Calculated properties

YMgCu4 (space group F-43m); r²SCAN; shear modulus G 50 GPa; Young's modulus 129 GPa
Ga5Ge2 (space group R3m); r²SCAN; volumetric mass density 5.08 g/cc; energy above the convex hull of competing phases 1 meV per atom; E_coh 3.13 eV/atom
Mn11 Nb4 V3 (space group P-3m1), (02-21)-oriented surface; r²SCAN; surface formation energy 2.14 J/m²
As4 Te4 (space group P21/c), (011)-oriented surface; r2SCAN+rVV10; surface formation energy 0.19 J/m²
Cd1 Mo1 S2 (space group P-6m2); r²SCAN; shear modulus G 29 GPa; Young's modulus 73 GPa
Al1 Mn4 Si1 Ti2 (space group P4/mmm), (110)-oriented surface; r²SCAN; surface formation energy 1.76 J/m²
C3 Hf3 N9 Sc1 (space group P21); r2SCAN+rVV10; calculated band-gap energy 2.34 eV
Ge1 O4 W1 (space group Pnna); B3LYP; cell volume per atom 13.8 A^3/atom
Ca1 Ni1 O4 Sc1 (space group P2/c); HSE06; E_f -2.58 eV/atom
As4 Ba2 Fe3 Ir1 (space group P2); r²SCAN; largest atom-resolved magnetic moment 2.89 μ_B; spontaneous magnetization 0.12 T; magnitude of the spin polarization at the Fermi level 27 %; energy of the lowest non-ferromagnetic order relative to the ferromagnetic state -161.1 meV per magnetic atom
spinel Dy2MgS4; r²SCAN; E_f -2.19 eV/atom
lithium perchlorate (space group Pnma); diffusion Monte Carlo on cohesion (with LDA's fixed nodes); diffusion Monte Carlo cohesive energy 2.86 eV/atom
Cu3 F1 S1 (space group P213); r2SCAN+rVV10; calculated Eg (direct) 1.11 eV
C3 Fe4 Sr1 (space group P4/mmm); r²SCAN; magnetic moment per atom 0.00 μ_B/atom
Na4 S1 Se4 W1 (space group Pnma); r2SCAN+rVV10; magnetic moment per atom 0.00 μ_B/atom
Al4 Cu1 Mg1 (space group Cmcm); r²SCAN; shear modulus G 41 GPa; Young's modulus 107 GPa
Al1 As2 Cu3 (space group P63/mmc); r2SCAN+rVV10; cell volume per atom 15.6 A^3/atom
Th3SeS2 (space group I4/mmm); r²SCAN; E_f -1.92 eV/atom
Ca1 Fe1 Mo1 O4 (space group Pmc21); r2SCAN+U; volumetric mass density 5.37 g/cc; energy above the convex hull of competing phases 14 meV per atom
H6 Mg2 Mn1 (space group Fm-3m); r²SCAN; calculated band-gap energy 0.00 eV
Co7 Fe6 Ni10 O40 Si7 (space group P1); r²SCAN; volumetric mass density 5.28 g/cc; energy above the convex hull of competing phases 34 meV per atom; E_coh 5.45 eV/atom
CoSn2O6 (space group P42/mnm); r2SCAN+U+rVV10; calculated Eg (direct) 0.94 eV
gallium triiodide (space group P6322), spin-unpolarized; r2SCAN+rVV10; E_f -0.42 eV/atom [experiment: GaI3 (phase not stated): formation enthalpy = -0.6203 eV/atom (298 K)]
Mn2Fe2Co (space group R3m); r²SCAN; magnetic moment per atom 2.88 μ_B/atom
copper molybdate (space group C2/c); a test of r2SCAN+U's magnetic order (no splitting calculated) (remark: not an altermagnet); mean AM spin splitting at the HSE06 level 0.000 eV
Ga2 Mn1 Si3 (space group Cmcm); r²SCAN; E_f 0.23 eV/atom
Fe1 N1 Ti2 (space group P4/nmm); r²SCAN (remark: the magnetic order is undecided); magnetic moment per atom 0.04 μ_B/atom
O5 Ru2 (space group Pnma); r²SCAN; largest atom-resolved magnetic moment 1.00 μ_B; spontaneous magnetization 0.00 T; magnitude of the spin polarization at the Fermi level 0.00 %; energy of the lowest non-ferromagnetic order relative to the ferromagnetic state -110 meV per magnetic atom
Co1 Ga1 N1 V3 (space group P213); r²SCAN; E_f -0.72 eV/atom
C4 Si1 Ta5 (space group P63/mmc); PBEsol; magnetic moment per atom 0.00 μ_B/atom
La2 Ni1 O5 (space group Pc); r2SCAN+U; E_f -2.69 eV/atom
Ba1 Be2 P2 (space group I4/mmm); r²SCAN; magnetic moment per atom 0.00 μ_B/atom